Computed values

r2SCAN gives YSc5Pd6 (Cmmm) an interband ε_2 at 3 eV of 4.3 and an interband ε_2 at 5 eV of 13.
r2SCAN+rVV10 predicts that La6RuIr2Br3 (C2/m) has an interband ε_2 at 0.5 eV of 23, an interband ε_2 at 0.75 eV of 22, an interband ε_2 at 1 eV of 11, an interband ε_2 at 1.25 eV of 5.3, an interband ε_2 at 1.5 eV of 5.6 and an interband ε_2 at 2 eV of 9.3.
r2SCAN gives MoFe4Pt (F-43m) an interband ε_2 at 0.5 eV of 45, an interband ε_2 at 0.75 eV of 54, an interband ε_2 at 1 eV of 64, an interband ε_2 at 1.25 eV of 45, an interband ε_2 at 1.5 eV of 33 and an interband ε_2 at 2 eV of 30.
r2SCAN predicts that TaNb2W5 (I4/mmm) has an interband ε_2 at 0.5 eV of 47, an interband ε_2 at 0.75 eV of 31, an interband ε_2 at 1 eV of 26, an interband ε_2 at 1.25 eV of 28, an interband ε_2 at 1.5 eV of 28 and an interband ε_2 at 2 eV of 19.
r2SCAN predicts that MgHfIn (P6_3/mmc) has an interband ε_2 at 0.5 eV of 25, an interband ε_2 at 0.75 eV of 37, an interband ε_2 at 1 eV of 32, an interband ε_2 at 1.25 eV of 27, an interband ε_2 at 1.5 eV of 23 and an interband ε_2 at 2 eV of 22.
r2SCAN gives BaZn2Ga6 (P4/mmm) an interband ε_2 at 3 eV of 15 and an interband ε_2 at 5 eV of 3.6.
r2SCAN predicts that TiCo2Cu (Fm-3m) has an interband ε_2 at 0.5 eV of 85, an interband ε_2 at 0.75 eV of 56, an interband ε_2 at 1 eV of 39, an interband ε_2 at 1.25 eV of 28, an interband ε_2 at 1.5 eV of 22 and an interband ε_2 at 2 eV of 22.
r2SCAN gives Ca2Rh2ZnSn3 (Cm) an interband ε_2 at 3 eV of 10 and an interband ε_2 at 5 eV of 7.3.